Computed values

Q: What does r²SCAN give for orthorhombic barium strontium zinc oxide BaSrZnO3 (Cmcm)?
A: The abs(CQ) for Sr is 75.8 MHz, the highest nuclear quadrupole resonance frequency of strontium is 12.6 MHz, the main component Vzz of the EFG tensor at Zn is -3.85 ×10²¹ V/m², the η of the EFG at Zn is 0.23, the abs(CQ) for Zn is 11.4 MHz and the highest nuclear quadrupole resonance frequency of zinc is 3.37 MHz.

Q: What does r²SCAN give for rhombohedral intermetallic ScHf (R-3m)?
A: The abs(CQ) for Hf is 811 MHz and the highest nuclear quadrupole resonance frequency of hafnium is 174 MHz.